First-principles data

We ran GGA-PBEsol on CuAl₃ (space group Pm3̄m) and found that its atomic volume is 14.8 Å3/atom.
When Ni₂Cu₂Al₃ (space group C2/m) is calculated with LDA, the computed bandgap energy is 0.00 eV.
We ran HSE06@PBE on MgZnTe2 (space group Pmn21) and found that its computed largest eigenvalue gap in the neighborhood of the Fermi level is 2.430 eV and its computed ε(lowest unoccupied) − ε(highest occupied) is 2.430 eV.
We ran r²SCAN on IrCo₃ (space group Cmmm) and found that its density of states within about 0.4 eV of the Fermi energy is 0.958 states/eV per atom, its spin polarisation of the electronic states near the Fermi level is -52.45 % and its maximum atom-resolved spin moment is 2.052 μB.